First-principles data

We ran DFT-LDA on a 3-layer stack of InSe in AbbA BccB AbbA stacking (sites lettered from the bottom, anions in capitals, in an applied vertical field D/ε0, positive upward, atoms held fixed) (remark: not checked against measurements) and found that its area-normalized OOP electronic polarizability over ε_0 (slope of the potential step ΔV vs. applied field) is 21.92 angstrom. We ran ωB97M-V/C-PCM//B3LYP-D4 with no outer waters on the binding of the C2F3O2⁻ anion to [Cu(H2O)6]²⁺ yielding [Cu(C2F3O2)(H2O)5]⁺ + H2O in water (ligand, in any protonation state: trifluoroacetate) (remark: the same calculation in ωB97M-V/SMD missed its lab check) and found that its log10 of the association constant at 25 °C is 8.3. We ran DFT (r2SCAN) on an In atom (bonded to 4 O and 1 H; to 6 O without the defect; 1.82 Å from the defect) at an O vacancy holding one H (charge +1; as H on metal; the missing O was bonded to 3 In and 1 Zn; nearest metals In at 1.8 Å, In at 2.5 Å, In at 2.8 Å, In at 2.9 Å and Zn at 3.0 Å) in amorphous InGaZnO4 of low density (5.53 g/cm³) (remark: not checked against measurements; a learned potential made the glass; without the cell's charged background, about 0.2 eV higher per unit of positive charge; with the core hole its sign may differ) and found that its initial-state chemical shift of the In 1s binding energy from its mean in the defect-free film is 0.24 eV and its initial-state In 1s core-level binding energy shift relative to the same atom in the defect-free structure is 0.11 eV. We ran hybrid DFT (HSE06) on Y_Si in alpha-quartz SiO2 (net spin 2 μB at charge +1 and 1 μB at charge 0) (remark: it has rearranged away from the named sites; the same atoms are lower as another defect; the carrier changes its orbital on the way; from an extrapolated curve; such barriers missed their lab check, and real ones can be far lower) and found that its hole capture barrier E_b (classical, CCD, initial charge state q = 0) is 0.02 eV.